Crystal	Symmetry	Case	Functional	Remark	Result
monoclinic La3In2Ga2	C2/m	(001) slab, slab thickness = 7.8 Å	r2SCAN+SOC	-	electronic DOS in a window of about ±0.2 eV centered on the Fermi energy 0.912 states/eV per atom
hexagonal ScAl2	P6/mmm	(11-20) slab, slab thickness = 11.1 Å	r2SCAN	doubtful	electronic DOS in a window of about ±0.2 eV centered on the Fermi energy 0.512 states/eV per atom
tetragonal LaAuCuGa2	P4/nmm	(110) slab, slab thickness = 4.3 Å	optB88-vdW	-	electronic DOS in a window of about ±0.2 eV centered on the Fermi energy 0.778 states/eV per atom
tetragonal HfZr5In4	P4/mmm	(110) slab, slab thickness = 4.4 Å	PBEsol	-	electronic DOS in a window of about ±0.2 eV centered on the Fermi energy 1.872 states/eV per atom
BaSrPd2P2	P-3m1	(11-20) surface, 4.1 Å film	WC	-	electronic DOS in a window of about ±0.2 eV centered on the Fermi energy 0.359 states/eV per atom
monoclinic Ti2V2C3	C2/m	(010) slab, slab thickness = 4.5 Å	r2SCAN	-	electronic DOS in a window of about ±0.2 eV centered on the Fermi energy 0.627 states/eV per atom
orthorhombic PtSbSe	Pmn2_1	(100) slab, slab thickness = 10.2 Å	optB88-vdW	-	electronic DOS in a window of about ±0.2 eV centered on the Fermi energy 0.425 states/eV per atom
hexagonal Mg4Rh2SnGe	P-6m2	-	r2SCAN	-	electronic DOS in a window of about ±0.2 eV centered on the Fermi energy 0.332 states/eV per atom
orthorhombic Mn3Ga2Al	Cmmm	-	PBEsol	-	electronic DOS in a window of about ±0.2 eV centered on the Fermi energy 0.500 states/eV per atom; spin polarization near the Fermi level -31.55 %; shear modulus (VRH average) 81.43 GPa; Young's modulus (Voigt–Reuss–Hill average) 207.1 GPa; largest local spin magnetic moment μ_spin 2.436 Bohr magnetons; Poisson's ratio ν_H in the Hill approximation 0.271
TiSiGe	Fdd2	(010) surface, 6.5 Å film	PBEsol	-	electronic DOS in a window of about ±0.2 eV centered on the Fermi energy 1.020 states/eV per atom
tetragonal Ta4NbW	P4/mmm	(110) slab, slab thickness = 6.9 Å	HISS+SOC	-	electronic DOS in a window of about ±0.2 eV centered on the Fermi energy 0.829 states/eV per atom
monoclinic TiIrZn2	P2_1/m	(100) slab, slab thickness = 9.9 Å	PBEsol	-	electronic DOS in a window of about ±0.2 eV centered on the Fermi energy 0.625 states/eV per atom
ZrCoSi	Pnma	(010) surface, 3.8 Å film	HSE06	-	electronic DOS in a window of about ±0.2 eV centered on the Fermi energy 0.494 states/eV per atom
monoclinic La8PdSn2	C2/m	(001) slab, slab thickness = 19.3 Å	HSE06	-	electronic DOS in a window of about ±0.2 eV centered on the Fermi energy 0.738 states/eV per atom
BaRhCu2	R3m	-	OFR2	-	electronic DOS in a window of about ±0.2 eV centered on the Fermi energy 0.496 states/eV per atom; ⟨v_F⟩ 5.134 10⁵ m/s
rhombohedral VTa2NbC4	R3m	(11-20) slab, slab thickness = 6.2 Å	r2SCAN+SOC	-	electronic DOS in a window of about ±0.2 eV centered on the Fermi energy 0.465 states/eV per atom
WMo8	I4/mmm	(101) surface, 8.9 Å film	optPBE-vdW	-	electronic DOS in a window of about ±0.2 eV centered on the Fermi energy 0.962 states/eV per atom
tetragonal YMn2Ga4	I4/mmm	-	HSE06	-	electronic DOS in a window of about ±0.2 eV centered on the Fermi energy 0.381 states/eV per atom; spin polarization near the Fermi level -5.61 %; largest local spin magnetic moment μ_spin 3.968 Bohr magnetons
tetragonal HfAg4Zn5	P4/mmm	-	r2SCAN+D3(BJ)-ATM	-	electronic DOS in a window of about ±0.2 eV centered on the Fermi energy 0.342 states/eV per atom
D019 Ni3Al	-	(10-10) slab, slab thickness = 8.7 Å	LDA	-	electronic DOS in a window of about ±0.2 eV centered on the Fermi energy 1.153 states/eV per atom; spin polarization near the Fermi level -15.33 %; largest local spin magnetic moment μ_spin 0.155 Bohr magnetons
trigonal NbW2	P-3m1	(0001) slab, slab thickness = 11.0 Å	LDA	-	electronic DOS in a window of about ±0.2 eV centered on the Fermi energy 0.907 states/eV per atom
NiAu4Zn3	P4/mmm	-	HSE06	-	electronic DOS in a window of about ±0.2 eV centered on the Fermi energy 0.292 states/eV per atom
GaSnBi	-	thin (110)-oriented layer, thickness ~12 Å, In replacing the outermost Ga atoms	vdW-DF	-	electronic DOS in a window of about ±0.2 eV centered on the Fermi energy 0.475 states/eV per atom
orthorhombic Co2PtNi3	Amm2	(010) slab, slab thickness = 7.7 Å	optPBE-vdW	-	electronic DOS in a window of about ±0.2 eV centered on the Fermi energy 1.342 states/eV per atom; spin polarization near the Fermi level -80.69 %; largest local spin magnetic moment μ_spin 1.951 Bohr magnetons
orthorhombic ScPdSi	Pnma	(001) slab, slab thickness = 14.9 Å	r2SCAN+SOC	-	electronic DOS in a window of about ±0.2 eV centered on the Fermi energy 0.666 states/eV per atom
cubic V3Mo	Fm-3m	(110) slab, slab thickness = 4.2 Å	HISS	-	electronic DOS in a window of about ±0.2 eV centered on the Fermi energy 1.238 states/eV per atom
SrRh2Zn	-	thin (11-20)-oriented layer, ~11 Å thick, indexed on the ordered crystal's axes, outermost Rh replaced by Ru	LDA	-	electronic DOS in a window of about ±0.2 eV centered on the Fermi energy 1.161 states/eV per atom
CeSn	P63/mmc	-	HSE06	-	electronic DOS in a window of about ±0.2 eV centered on the Fermi energy 0.456 states/eV per atom; ⟨v_F⟩ 2.252 10⁵ m/s
tetragonal Pt2NiZn	I4/mmm	-	TM	-	electronic DOS in a window of about ±0.2 eV centered on the Fermi energy 0.882 states/eV per atom; ⟨v_F⟩ 2.958 10⁵ m/s; spin polarization near the Fermi level -64.23 %; largest local spin magnetic moment μ_spin 0.888 Bohr magnetons
PdAuNiSn2	P3m1	(11-20) surface, 4.4 Å film	HSE06	-	electronic DOS in a window of about ±0.2 eV centered on the Fermi energy 0.384 states/eV per atom
tetragonal ZrIn3	I4/mmm	-	r2SCAN	-	electronic DOS in a window of about ±0.2 eV centered on the Fermi energy 0.330 states/eV per atom; ⟨v_F⟩ 6.860 10⁵ m/s
cubic V	Im-3m	(111) slab, slab thickness = 7.7 Å	r2SCAN-L	-	electronic DOS in a window of about ±0.2 eV centered on the Fermi energy 1.531 states/eV per atom